Computed values

According to PBE force theorem, V2MoO6 (space group C2/m) (transition: Curie) has a θCW (magnetic force theorem) of 483 K.
At the r2SCAN+U level, Mn3Ni2O8 (space group No. 212) shows a heat of formation of -1.60 eV per atom.
According to r2SCAN meta-GGA, KBaCuMn2S4 (space group Cmme) has a mass per unit volume of 3.95 g cm⁻³, an energy above the convex hull of competing phases of 59 meV per atom and a cohesive energy (E_coh) of 4.11 eV per atom.
At the DFT (PBE) level, CoTaTi (space group No. 70) shows a mass per unit volume of 10.47 g cm⁻³, an energy above the convex hull of competing phases of 28 meV per atom and a Fermi-level density of states of 1.21 per eV per atom.